Formula, Space group, System, Method, Calculated electronic band gap [eV]
tetragonal MnV4W3, "P4/mmm, #123", "(1 1 0)-oriented surface, 4.2 Å film", r2SCAN+rVV10, 0.00
rhombohedral GeInSbTe4, "R3m, #160", -, SCAN, 0.18
tetragonal ScW, "P4/nmm, #129", -, HISS, 0.00
SnTe4Zr, -, two-dimensional crystal, HSE06 hybrid DFT, 0.00
tetragonal InPt8, "I4/mmm, #139", "(1 0 0)-oriented surface, 12.6 Å film", DFT (PBEsol), 0.00
orthorhombic TlOCl (thallium oxychloride), "Pmmn, #59", "two-dimensional crystal, 1 layer", vdW-DF3-opt2, 1.12
cubic F6PdSb, "Fm-3m, #225", "(0 0 1)-oriented surface, 4.2 Å film", WC, 0.00
Ga2AlN2P, Imm2, "(100) surface, 10.2 Å film", HSE06 hybrid DFT, 2.63
RbNbCl6, R-3m, "(11-20) surface, 9.6 Å film", r2SCAN+rVV10, 2.42
orthorhombic Cs2SiZn, "Cmcm, #63", "(0 1 0)-oriented surface, 11.6 Å film", r2SCAN meta-GGA, 0.00
trigonal AsClCu2, "P3m1, #156", "(11-20)-oriented surface, 10.0 Å film", r2SCAN meta-GGA, 0.00
cubic BaMoNiO6Sr, "F-43m, #216", -, PBEsol+U, 2.02